[HSE06 hybrid DFT] triclinic Hf7 O16 Ru1 (P1): theoretical band gap with spin-orbit coupling = 2.30 eV
[HSE06 hybrid DFT] rhombohedral Al1 I32 K24 Mg3 (R3m): theoretical band gap with spin-orbit coupling = 1.52 eV
[HSE06 hybrid DFT] triclinic Ag2 As4 Cu2 Na7 Tl1 (P1): theoretical band gap with spin-orbit coupling = 0.83 eV
[HSE06 hybrid DFT] Li12Ca6PbSi5S24 (P222): theoretical band gap with spin-orbit coupling = 2.72 eV
[HSE06 hybrid DFT] monoclinic Cu1 In1 Mg2 O16 W4 (P2/c): theoretical band gap with spin-orbit coupling = 2.19 eV, density = 7.43 g/cm³, energy above competing phases = 22 meV/atom
[HSE06 hybrid DFT] monoclinic Bi1 Li1 O3 (C2/m): theoretical band gap with spin-orbit coupling = 2.78 eV, energy above competing phases = 35 meV/atom; vs measured: Bi1 Li1 O3 (Pccn): optical gap 1.8 eV (diffuse reflectance)
[HSE06 hybrid DFT] Cs7Zn12InSe16 (Cm): theoretical band gap with spin-orbit coupling = 3.12 eV
[HSEsol] orthorhombic Mg31 S8 Sn1 Te24 (Cmm2): theoretical band gap with spin-orbit coupling = 1.23 eV, density = 3.59 g/cm³, energy above competing phases = 63 meV/atom
[LAK] tetragonal Ba1 Mg8 P32 Si16 Zn7 (P4̄): theoretical band gap with spin-orbit coupling = 1.86 eV
[HSE06 hybrid DFT] rhombohedral Ag4 O12 Pt3 Zn4 (R3m): theoretical band gap with spin-orbit coupling = 2.14 eV, density = 8.06 g/cm³, energy above competing phases = 65 meV/atom
[r2SCAN's bands with HSE06's correction to the gap (with spin-orbit coupling)] rhombohedral Ga1 Ge1 Se1 (R3̄m), temperature: 300, carriers: electrons, doping: 19: theoretical band gap with spin-orbit coupling = 1.02 eV
[HSE06 hybrid DFT] Cu3Hg3Be3Al2BTe12 (I-4): theoretical band gap with spin-orbit coupling = 1.03 eV
[HSE06 hybrid DFT] NaLa12Sn2VO24 (R3): theoretical band gap with spin-orbit coupling = 1.54 eV
[r2SCANh] Ba24SbN7F24 (Cm): theoretical band gap with spin-orbit coupling = 2.01 eV, density = 4.97 g/cm³, energy above competing phases = 95 meV/atom
[HSEsol] tetragonal Hg4 Mg11 Pd1 Te16 (I4̄2m): theoretical band gap with spin-orbit coupling = 0.60 eV, density = 5.11 g/cm³, energy above competing phases = 62 meV/atom
[HSE06 hybrid DFT] Cd16Ga16O15N16Te (P1): theoretical band gap with spin-orbit coupling = 1.22 eV, density = 6.61 g/cm³, energy above competing phases = 154 meV/atom